Formula	System	Theory	Remark	Result
m-HfO2(-111) fluorinated to 18.3 F per nm²	reaction Hf(OCH3)2* + F* + CH3OH(g) → Hf(OCH3)3* + HF(g) at a top Hf atom (originally bonded to 6 F; already out on the surface, 6.3 Å from its lattice site), rebuilt surface, 1.31 nm² simulation cell	r2SCAN+rVV10	not checked against measurements; includes a rearrangement of the surface; the surface has many rebuilt forms, and lower ones may exist; the surface is metastable, as it has a lower form	reaction energy for uptake of the ligand 0.21 eV
ferroelectric Pca2_1 HfO2(001) film sandwiched between Mo(110) electrodes under short-circuit conditions	8 cation planes thick, bcc Mo strained to fit the film, abrupt single-domain model, polarization counted from cubic fluorite, with 1/2 N added for each outermost cation at its top interface, polarized away from the top interface	LDA on r2SCAN+rVV10 geometries	not checked against measurements	E_⊥ in the film (normal to the film plane, negative if opposing P) 2.3 MV/cm